DFT results

| compound | space group | system | method | volume V from the Hammer–Hansen–Nørskov functional (RPBE) [Å³ per atom] | E_form (GGA-RPBE) [eV per atom] |
|---|---|---|---|---|---|
| tetragonal Ta3Ru8Sn5 | P4/mmm | compare: mixture | RPBE | 16.83 | -0.193 |
| tetragonal BaMgIr | P4/nmm | compare: mixture | RPBE | 26.95 | -0.204 |